DFT results

Rh₂MnPb intermetallic (No. 225); r²SCAN; density of electronic states at ε_F: 0.32 per eV per atom
YbRhF₆ (ytterbium rhodium fluoride) (No. 225); r²SCAN; Yb 5d orbital occupancy per atom: 0.9; normalized first moment of the occupied Yb 5d projected density of states about the VBM: -4.62 eV; Yb 4f orbital occupancy per atom: 13; normalized first moment of the occupied Yb 4f projected density of states about the VBM: -1.85 eV; Rh 4d orbital occupancy per atom: 7.0; normalized first moment of the occupied Rh 4d projected density of states about the VBM: -1.86 eV
Er₅Ni₃Al₃Ge₄ (erbium nickel aluminum germanide) (No. 59); r²SCAN; imaginary part of the interband dielectric function at 3 eV: 16; imaginary part of the interband dielectric function at 5 eV: 10
Sr₂InAlO₅ (strontium indium aluminum oxide) (No. 36); r²SCAN shifted to the HSE06 gap; static refractive index n(0): 1.84; ion-clamped dielectric constant: 3.37; refractive index at 589 nm: 1.87; long-wavelength birefringence: 0.033; 589 nm birefringence: 0.034; Abbe value: 40